Calculations on B19 MoIr [Pmma] (-1% uniaxial strain along [010]) with PBEsol yield an electronic DOS in a window of about ±0.2 eV centered on the Fermi energy of 0.676 states/eV per atom, a mean carrier speed at the Fermi energy of 5.744 10⁵ m/s, an E(ε) − E(0) of 2.741 meV/atom and a σ (uniaxial, tension positive) of -6.255 GPa.
Calculations on KVSe2 [R3m] with rSCAN yield a calculated band gap of 0.00 eV.